{"formula": "acetylacetone (enol) adsorbed on Si(111), with one H on each top Si atom", "case": "coverage 0.87 per nm², reacted: C5H9O2 (with H from the surface, on Si)", "xc": "r2SCAN+rVV10", "remark": "not checked against measurements; other products may be lower", "reactive chemisorption energy, gas-phase reference (negative = exothermic) [eV]": -1.09}
{"formula": "gaseous SbCl2(SMe)", "case": "name: dichloro(methanethiolato)antimony", "xc": "ωB97M-V//ωB97X-D3(BJ)", "contribution of sulfur 3p atomic orbitals to the molecular orbital that loses an electron on vertical ionization [%]": 86, "contribution of chlorine 3p atomic orbitals to the molecular orbital that loses an electron on vertical ionization [%]": 5, "contribution of hydrogen 1s atomic orbitals to the molecular orbital that loses an electron on vertical ionization [%]": 5, "rms radius of the orbital vacated by ionization without geometry relaxation [Å]": 1.6}
{"formula": "SrNiSi3 (strontium nickel silicide)", "sg": "I4mm", "case": "crystal structure from r2SCAN", "xc": "DFT (r2SCAN)", "G/A (ballistic) across (001) [×10¹⁵ S/m²]": 0.348, "G/A (ballistic) across (100) [×10¹⁵ S/m²]": 0.527, "G/A (ballistic) across (110) [×10¹⁵ S/m²]": 0.539, "G/A (ballistic) across (101) [×10¹⁵ S/m²]": 0.513, "G/A (ballistic) across (111) [×10¹⁵ S/m²]": 0.531}
{"formula": "polar orthorhombic (Pca21) Hf0.5Zr0.5O2 with Si on 6.25% of the cation sites", "case": "(001) film at -2% biaxial strain, one quasi-random Hf15Zr15Si2O64 cell", "xc": "DFT (PBEsol)", "remark": "not checked against measurements", "mean static dielectric constant at fixed strain": 26.2, "static dielectric constant normal to the film at fixed strain": 31.3, "mean electronic dielectric constant": 5.25, "static dielectric constant along the long a axis at fixed strain": 19.8, "static dielectric constant along b at fixed strain": 27.4, "static k value along the polar c axis at fixed strain": 31.3}
{"formula": "one Li atom on free-standing monolayer 1H-WSe2 with two neighbouring Se vacancies in the upper face", "case": "at the transition state for passing through", "xc": "r2SCAN+rVV10", "out-of-plane position relative to the sheet centre plane [Å]": -0.68, "Bader partial charge of lithium [e]": 0.81, "Hirshfeld spin population of Li, N↑ − N↓ [μB]": 0.03, "total spin moment M_tot [μB]": 1, "shortest Li–Se distance d_min [Å]": 2.18, "shortest Li–W distance d_min [Å]": 2.39}
{"formula": "Pca2₁ HfO2 with Al on 12.5% and Nb on 12.5% of the cation sites", "case": "zero stress, single Hf24Al4Nb4O64 SQS, lowest-energy unconstrained switching path found, 32 f.u. reversed", "xc": "DFT (PBEsol)", "remark": "not checked against measurements; the path passes a structure below both polar states; the saddle is unconfirmed", "ΔEsw (switching barrier) [meV per formula unit]": 17.2}
{"formula": "hydroxylated α-Al2O3(0001) surface (15.3 bridging OH nm⁻²)", "case": "reaction O-H* + O-Zr(C5H5)(NMe2)2* → (O)2Zr(C5H5)(NMe2)* + HNMe2 (later ligand exchange; following O-H* + ZrCp(NMe2)3 → O-Zr(C5H5)(NMe2)2* + HNMe2; the grafted Zr is bonded to one O and two OH of the surface), lateral cell area of 1.37 nm²", "xc": "RPBE//r2SCAN+rVV10", "remark": "r2SCAN+rVV10 missed its lab check on barriers; no saddle was found", "overall activation energy, largest rise from any state to a later one, with desorption included [eV]": 0.00}
{"formula": "gaseous Nb(NtBu)H3⁺", "case": "doublet, rearranged, cation of: (tert-butylimido)trihydridoniobium", "xc": "ωB97X-D3(BJ)", "net Hirshfeld charge on the Nb atom [e]": 0.89, "Hirshfeld spin on Nb": 0.93}